molybdenum tribromide (MoBr3) (#59) / vdW-DF3-opt2 (remark: in its own antiferromagnetic order) / net spin moment 0.00 μ_B/atom
EuZnGeS4 (Fddd) / B3LYP / net spin moment 0.50 μ_B/atom
B8Ce15N25 (#167) / r2SCAN+D3 / net spin moment 0.19 μ_B/atom
pyrite-type nickel diselenide / rev-vdW-DF2 / net spin moment 0.00 μ_B/atom
C15 ZrCo2 (Fd-3m) / r2SCANh / net spin moment 0.68 μ_B/atom
spinel zinc chromite / PBE+U (remark: in its own antiferromagnetic order) / net spin moment 0.00 μ_B/atom
Ca3Cr2Si3O12 (Ia-3d) / PBE (remark: in its own antiferromagnetic order) / net spin moment 0.00 μ_B/atom
CoTiO3 (R-3) / PBE+D3 (remark: D3 may have made this false; in its own antiferromagnetic order) / net spin moment 0.00 μ_B/atom
Ti5Ge3 (P63/mcm) / revPBE+D3 / net spin moment 0.00 μ_B/atom
Sn3Y5 (#193) / r2SCAN0 / net spin moment 0.00 μ_B/atom
layered LiVO2 (R-3m) / optB86b-vdW (remark: in its own antiferromagnetic order) / net spin moment 0.00 μ_B/atom
C15 HfV2 (Fd-3m) / PBE0 (remark: in its own antiferromagnetic order) / net spin moment 0.00 μ_B/atom
Sc5Sn3 (#193) / HSE06+D3 / net spin moment 0.00 μ_B/atom
manganese metasilicate clinopyroxene / PBE+D3 (remark: D3 may have made this false; in its own antiferromagnetic order) / net spin moment 0.00 μ_B/atom
GaY (#63) / r2SCAN+D3 / net spin moment 0.13 μ_B/atom
perovskite sodium manganese trifluoride / PBE+U (remark: in its own antiferromagnetic order) / net spin moment 0.00 μ_B/atom